First-principles data

The reaction C2H2(g) → C2H2* (addition to dangling bonds; one C atom bonds to each site) at two top atoms that surface each other across a trough (bare Si and bare Si) on H-covered Si(110) surface, apart from the reacting sites (1.25 nm² cell) was studied in RPBE//r2SCAN+rVV10 (remark: r2SCAN+rVV10 missed its lab check on barriers; its electronic state is in doubt), where its Ea (relative to the adsorbed state) equals 0.13 eV and its max(Ej − Ei) over all states i and later states j of the reaction path equals 0.21 eV.
The etch step (*O)3Si(OH) + HF(g) → (*O)3SiF + H2O(g) (HF replacing OH) on amorphous SiO2 with 4.1 OH per nm² (at a site where one Si atom starts bonded to O at 1.60, O at 1.63, O at 1.64, O at 1.64 Å, 1.45 nm² cell) was studied in HSE06-D3(BJ)//r2SCAN+rVV10 (remark: r2SCAN+rVV10 missed its lab check on barriers; one patch of a glass that a learned potential made; one site of one small amorphous model; the surface is metastable, as it has a lower form), where its activation energy Ea, referenced to the adsorbed state equals 1.33 eV, its relative energy of the transition state, with the separated reactants as zero equals 0.80 eV and its reverse reaction barrier with the products still adsorbed equals 1.22 eV.